{"formula": "AlGaSSe2", "sg": "Imm2", "case": "1 + 1 superlattice", "xc": "MN12-L", "onset of strong absorption (10 per μm) [eV]": 3.838, "reflectance at 589 nm [%]": 17.41, "refractive index at 589 nm": 2.432, "extinction coefficient at 589 nm": 0.000, "refractive index at 193 nm": 2.362, "extinction coefficient at 193 nm": 1.905}
{"formula": "TiRhCu2Ni2", "sg": "Imm2", "case": "1 + 1 superlattice", "xc": "WC", "remark": "doubtful: the average over energy may be far from the value at the Fermi level itself, and can even change the other way", "density of states within about 0.4 eV of the Fermi level [states/eV per atom]": 0.928}
{"formula": "perovskite-type rubidium niobate", "sg": "#38", "xc": "LMBJ", "calculated band gap [eV]": 3.44}
{"formula": "Ir2LaAsSi", "sg": "#107", "xc": "r2SCAN+rVV10", "reflectance at 589 nm [%]": 46.52, "refractive index at 589 nm": 3.066, "extinction coefficient at 589 nm": 2.530, "refractive index at 193 nm": 2.142, "extinction coefficient at 193 nm": 2.092}
{"formula": "ZrPt", "sg": "Cmcm", "xc": "HSE", "remark": "doubtful: it includes the strain energy of another functional's geometry", "formation energy [eV/atom]": -1.27, "experiment": "formation enthalpy -190 kJ/mol"}
{"formula": "TaCoNiAl", "sg": "F-43m", "case": "1 + 1 superlattice", "xc": "r²SCAN", "volume [Å³/atom]": 12.9}
{"formula": "ordered Cs0.5Rb0.5ZnSb0.5P0.5", "sg": "#164", "case": "2/2 superlattice", "xc": "HSE", "remark": "doubtful: differences from other cells or methods may come from unequal k-meshes, smearings or other settings", "calculated band gap [eV]": 0.37}
{"formula": "alpha-ZrSi", "sg": "Pnma", "xc": "r²SCAN", "density of states within about 0.4 eV of the Fermi level [states/eV per atom]": 0.291}
{"formula": "CdHgSeS", "sg": "R-3m", "case": "2 + 2 superlattice", "xc": "r²SCAN", "volume [Å³/atom]": 22.0}
{"formula": "ordered Zr0.5Ti0.5Si2", "sg": "#38", "case": "1/1 superlattice", "xc": "GGA-PBEsol", "density of states within about 0.4 eV of the Fermi level [states/eV per atom]": 0.280}
{"formula": "MoTa2ZrS8", "sg": "#8", "xc": "r2SCAN+D3(BJ)", "lattice constant a [Å]": 25.13, "lattice constant b [Å]": 3.337, "lattice constant c [Å]": 5.818, "density [g/cm³]": 5.633, "mean distance to the nearest neighbour [Å]": 2.454, "β of the conventional cell [°]": 103.3}
{"formula": "Co2Rh2RuAg", "sg": "#6", "case": "2/2 superlattice", "xc": "r²SCAN", "magnetic moment [μB/atom]": 0.94}
{"formula": "NiCoSi2", "sg": "#11", "case": "4/4 superlattice", "xc": "GGA-PBEsol", "magnetic moment [μB/atom]": 0.10}
{"formula": "Sr2AgHgBi2", "sg": "P3m1", "case": "1 + 1 superlattice", "xc": "GGA-PBEsol", "remark": "doubtful", "lattice constant c [Å]": 8.206}
{"formula": "Mo2IrPt5", "sg": "Amm2", "xc": "r²SCAN", "density of states within about 0.4 eV of the Fermi level [states/eV per atom]": 0.845}
{"formula": "NiCoLa2", "sg": "#187", "case": "4/4 superlattice", "xc": "GGA-PBEsol", "remark": "doubtful", "magnetic moment [μB/atom]": 0.08}